- wurtzite AlN in P63mc, Ge on Al's site next to Mg on Al's site, charge +1, spin 1/2, about Cs symmetry, nucleus: N with 4 Al at 1.88 to 1.90 Å, 2.9 Å from the atom with the most spin: r2SCAN on HSE06 geometries (remark: in a test radical the isotropic part was over 25% off the all-electron value) isotropic part of the nitrogen-14 hyperfine tensor 3.64 MHz, dipolar hyperfine coupling T of ¹⁴N (A∥ = A_iso + 2T) 3.54 MHz